First-principles data

| Crystal | Symmetry | Theory | Calculated E$_g$ [eV] |
|---|---|---|---|
| Cd$_4$SiAs$_4$ | P-42$_1$c | HSE06 hybrid DFT | 0.40 |
| RuOsBe$_2$Ge$_2$ | P4mm | HSE06 hybrid DFT | 0.65 |